Calculated properties

1. hydroxylated α-cristobalite SiO$_2$(101) (single silanols, 4.9 OH/nm²), O atom (in C4H13N2O3Si; bonded to O and C) of the adsorbed product of the step O-SiH(NMe2)2* + O3 → O-SiH(NMe2)(NMeCH2-OOOH)* (earlier: SiH(NMe2)3 binds at O-H and loses NMe2 as HNMe2), coverage 0.61 per nm²: PBEsol ΔSCF on r²SCAN+rVV10 geometries (remark: its lab check passed, but had no case like this; the product may have lower forms; less sure, as electrons probably drifted into a level that the hole pulls down) O 1s binding energy (referenced to the vacuum level of the adsorbate-free surface, calibrated to one measured line) 538.90 eV, O 1s relative binding energy (substrate line set to zero) 0.96 eV
2. the reaction CH2OH* → HCHO* + H* on Al/Cu-terminated θ-CuAl2(101): harmonic transition-state theory on RPBE//rev-vdW-DF2 log10 of the forward rate constant in s⁻¹ at 200 °C 7.0, log10 of the forward rate constant in s⁻¹ at 300 °C 8.0, log10 of the forward rate constant in s⁻¹ at 400 °C 8.7, log10 k$_b$ (s⁻¹ per site, unit coverages) at 300 °C 3.7